First-principles data

Within r2SCAN meta-GGA, Li12Mg3Hf2Zr7N18 in C2/m, monoclinic is found to have a calculated energy gap of 1.8 eV.

ordered In0.5Al0.5Cl2 in P2_12_12_1, orthorhombic was studied in DD-RSH-CAM with spin-orbit coupling, where its calculated energy gap equals 6.4 eV.

Rb4Tl2PbHg8CdS16 in F222, orthorhombic was studied in r2SCAN+rVV10, where its calculated energy gap equals 1.1 eV.

Na2HgCl4 in Fd-3m, cubic was studied in DD-r2SCANH with spin-orbit coupling, where its calculated energy gap equals 5.6 eV.